Crystal; Space group; Case; Functional; Remark; Result
Rh2BaGe4S6; Pbca; Rh vacancy defect (Vac_{Rh}); r2SCAN with HSE06 band edges; -; "(+1/0) CTL above the VBM 0.88 eV; (+1/0) CTL below the CBM 1.18 eV; (0/-1) CTL above the VBM 0.93 eV; (0/-1) CTL below the CBM 1.13 eV; (-1/-2) CTL above the VBM 1.45 eV; (-1/-2) CTL below the CBM 0.61 eV"
rhombohedral SmOF; -; substitutional Zr impurity at the Sm site (Zr_{Sm}); HSE06; 4f levels left out; "(+1/0) CTL above the VBM 5.36 eV; (+1/0) CTL below the CBM 0.88 eV; (0/-1) CTL above the VBM 5.49 eV; (0/-1) CTL below the CBM 0.75 eV"
AlZnAgF6; P-31c; F vacancy defect (Vac_{F}); HSE06; -; "(+1/-1) CTL above the VBM 3.24 eV; (+1/-1) CTL below the CBM 1.40 eV"
Bi2O6S; C2/c; H in an interstitial position (H_{i}); r2SCAN with HSE06 band edges; -; "(+1/-1) CTL above the VBM 3.20 eV; (+1/-1) CTL below the CBM 0.84 eV"